First-principles data

Formula; Space group; Case; Functional; Remark; Result; lab value
In3GaSb2As2; P-4m2; -; DFT-r2SCAN; -; minimum optical phonon frequency ω_min at the Γ point (imaginary modes negative) 28.90 1/cm; -
Ba₂SnTiO₆; Pmm2; -; SevenNet-l3i5 (machine-learned potential); -; minimum optical phonon frequency ω_min at the Γ point (imaginary modes negative) -233.0 1/cm; -
In₃GaSe₄; P3m1; under biaxial strain of -1% in the (0001) plane; PBE+D3(BJ); -; minimum optical phonon frequency ω_min at the Γ point (imaginary modes negative) 17.71 1/cm; -
GaVC₂; P6₃mc; -; DFT-PBEsol; -; minimum optical phonon frequency ω_min at the Γ point (imaginary modes negative) 80.02 1/cm; -
SnSi₂O₆; C2; uniaxially strained by +3% along [100], zero transverse strain; rigid-ion Morse (force field); -; minimum optical phonon frequency ω_min at the Γ point (imaginary modes negative) 84.52 1/cm; -
ScMg2Se3F; P-6m2; +3% biaxial strain in the (0001) plane, other dimensions held; DFT-PBEsol; -; "minimum optical phonon frequency ω_min at the Γ point (imaginary modes negative) 75.36 1/cm; one-third of the trace of the high-frequency dielectric tensor 7.898; long-wavelength index of refraction (isotropic average) 2.810"; -
hafnium silicon telluride; -; 2D form, in-plane ε_xx = ε_yy = +1%; optB88-vdW; -; minimum optical phonon frequency ω_min at the Γ point (imaginary modes negative) 42.64 1/cm; -
rubidium triiodoplumbate; Pm3̄m; under 2 GPa pressure; DFT (LDA); -; minimum optical phonon frequency ω_min at the Γ point (imaginary modes negative) -26.08 1/cm; -
ScN; P63/mmc; -; DFT-r2SCAN; -; minimum optical phonon frequency ω_min at the Γ point (imaginary modes negative) 265.6 1/cm; -
HfPtS₄; P2/m; under biaxial strain of +1.5% in the (100) plane; PBE+D3(BJ); -; minimum optical phonon frequency ω_min at the Γ point (imaginary modes negative) -75.15 1/cm; -
CdZn₃S₂Se₂; R3m; +2.4% biaxial strain in (112̄0), no Poisson relaxation; DFT-r2SCAN; -; "minimum optical phonon frequency ω_min at the Γ point (imaginary modes negative) 40.47 1/cm; one-third of the trace of the high-frequency dielectric tensor 6.019; long-wavelength index of refraction (isotropic average) 2.453"; -
Cs₂Sn₂Cl₃Br₃; Cm; -; DFT (LDA); -; minimum optical phonon frequency ω_min at the Γ point (imaginary modes negative) 14.49 1/cm; -
Ca2TiSnO6; I4/m; -; SevenNet-0 (machine-learned potential); -; minimum optical phonon frequency ω_min at the Γ point (imaginary modes negative) -142.3 1/cm; -
Cd₃BeS₂Se₂; P3m1; -; DFT-PBE; -; minimum optical phonon frequency ω_min at the Γ point (imaginary modes negative) 33.67 1/cm; -
strontium titanium trioxide; Amm2; uniaxial strain ε = -3% along [001]; DFT-PBE; -; "minimum optical phonon frequency ω_min at the Γ point (imaginary modes negative) -154.9 1/cm; one-third of the trace of the high-frequency dielectric tensor 6.271; long-wavelength index of refraction (isotropic average) 2.504"; "unstrained SrTiO3 (Pm-3m): refractive index 2.49 (average index, visible); unstrained SrTiO3 (perovskite, Pm-3m): electronic permittivity 5.2"
InAlP₂; P4̄m2; -; DFT-PBE; -; minimum optical phonon frequency ω_min at the Γ point (imaginary modes negative) 99.67 1/cm; -
CaCu₂P₂; I4/mmm; -; DFT-r2SCAN; -; minimum optical phonon frequency ω_min at the Γ point (imaginary modes negative) -65.36 1/cm; -
BaSrV₂O₆; P4/mmm; -; PET-OMat-S (machine-learned potential); -; minimum optical phonon frequency ω_min at the Γ point (imaginary modes negative) -245.5 1/cm; -
Mn₂AgZn; P4/mmm; -; PET-OMat-S (machine-learned potential); not the ground state; minimum optical phonon frequency ω_min at the Γ point (imaginary modes negative) 94.85 1/cm; -
BaCoSnS4; I-4; -; SevenNet-0 (machine-learned potential); -; minimum optical phonon frequency ω_min at the Γ point (imaginary modes negative) -43.71 1/cm; -
rhombohedral aluminium trifluoride; -; -; DFT-PBEsol; -; "minimum optical phonon frequency ω_min at the Γ point (imaginary modes negative) 97.59 1/cm; one-third of the trace of the high-frequency dielectric tensor 1.980; long-wavelength index of refraction (isotropic average) 1.407; signed birefringence (n_ε − n_ω) 0.001"; refractive index 1.38 (at 589 nm)
Mg₃PAs; Cmme; -; PET-MAD-S 1.6 (machine-learned potential); -; minimum optical phonon frequency ω_min at the Γ point (imaginary modes negative) -28.59 1/cm; -
MgZnO₂; P3m1; -; PET-OMat-S (machine-learned potential); -; minimum optical phonon frequency ω_min at the Γ point (imaginary modes negative) 131.7 1/cm; -
Heusler TiFe₂Sn; -; under biaxial strain of -2.4% in the (001) plane; PET-OMat-S (machine-learned potential); -; minimum optical phonon frequency ω_min at the Γ point (imaginary modes negative) 214.6 1/cm; -